DFT results

Task: estimate the PBEsol ΔSCF on r²SCAN+rVV10 geometries result for a surface O atom (bonded to 3 Hf, and to Si of the adsorbate; 1.2 Å below the adsorbate-free surface's top heavy atom) beside intact adsorbed SiH4 on hydroxylated monoclinic HfO2(-111) surface (2.3 terminal OH/nm², 2.3 bridging OH/nm²) (adsorbed at an areal density of 0.76/nm²) (remark: its lab check passed, but had no case like this).
Answer: core-level O 1s binding energy (from the vacuum level of the adsorbate-free surface, calibrated to one measured line) 536.21 eV and core-level O 1s binding-energy shift (relative to the substrate's own line) 0.86 eV

Q: What does PBEsol ΔSCF on r²SCAN+rVV10 geometries give for a surface O atom (bonded to H and Si, and to Hf of the adsorbate; level with the adsorbate-free surface's top heavy atom) beside the adsorbed product of the step Hf-O-H* + SiCl4 → Hf-O-SiCl3* + HCl (earlier: HfCl4 binds at O-H and loses Cl as HCl, then H2O replaces the grafted group's Cl with OH, releasing HCl (three times)) on low-cristobalite SiO2 (101) facet terminated by single silanols at 4.9/nm² (adsorbed at an areal density of 0.61/nm²) (remark: its lab check passed, but had no case like this; the product may have lower forms)?
A: The core-level O 1s binding energy (from the vacuum level of the adsorbate-free surface, calibrated to one measured line) is 539.66 eV and the core-level O 1s binding-energy shift (relative to the substrate's own line) is 1.72 eV.

Q: What does PBEsol ΔSCF on r²SCAN+rVV10 geometries give for an O atom (bonded to H and C) of gaseous 1-dimethylamino-2-propanol (Hdmap) (in the isolated-molecule limit)?
A: The core-level O 1s binding energy (from the vacuum level, calibrated to one measured line) is 537.89 eV and the core-level O 1s binding-energy shift (relative to O bonded to 2 H in gaseous H2O) is -2.01 eV.

Task: estimate the r²SCAN ΔSCF on r²SCAN+rVV10 geometries result for a surface O atom (bonded to 2 Al, and to Mo of the adsorbate; 0.1 Å below the adsorbate-free surface's top heavy atom) beside the adsorbed product of the step MoCl5 → MoCl4* + Cl* on bare α-Al2O3(0001) (coverage 0.73 per nm²) (remark: its lab check passed, but had no case like this; the product may have lower forms).
Answer: core-level O 1s binding energy (from the vacuum level of the adsorbate-free surface, calibrated to one measured line) 535.65 eV, core-level O 1s binding-energy shift (relative to the substrate's own line) 0.31 eV, initial-state part of the O 1s shift (relative to the substrate's own line) 1.31 eV and final-state (screening) part of the O 1s shift (relative to the substrate's own line) -1.00 eV